adsorbate-free buckled-dimer Si(100)-p(2×2) surface, one impact of a neutral 25 eV Br atom, impact along the surface normal, target point offset 0.1 Å from the highest Si, initial lateral distances 0.10 Å to top Si and 1.82 Å to subsurface Si (1.4 Å deep), substrate temperature 0 K, depths referenced to the highest host atom, positive inward
functional: r2SCAN molecular dynamics
remark: one trajectory, not a mean
distance from the projectile to the nearest atom at 66.2 fs: 2.73 Å
distance from the projectile to the nearest atom at 102.8 fs: 2.35 Å
distance from the projectile to the nearest atom at 210.7 fs: 2.35 Å
distance from the projectile to the nearest atom at 314 fs: 2.69 Å
distance from the projectile to the nearest atom at 395 fs: 2.31 Å